Simulation summary

c-boron arsenide by DFT (r2SCAN) → a 4.784 Å, crystallographic density Dx 5.201 g/cm³, average nearest-neighbor distance ⟨dNN⟩ 2.071 Å, minimum nearest-neighbour distance for B 2.071 Å; vs lab value: a = 4.777 Å, density = 5.22 g/cm³ (zincblende, 300 K)
trigonal LaLuCu2O4 (space group P-3m1) by hybrid DFT (HSE06) → crystallographic density Dx 6.360 g/cm³, average nearest-neighbor distance ⟨dNN⟩ 1.952 Å, a 3.649 Å, c-axis length 11.43 Å, average of the 6 shortest interatomic distances from the Lu site 2.311 Å
tetragonal VPdGa2 (space group P4/mmm) by hybrid DFT (HSE06) → elastic Debye temperature θD 365.8 K
monoclinic Ga2Se2S (space group Cm) by r2SCAN+D3(BJ) → ΔHf -0.67 eV per atom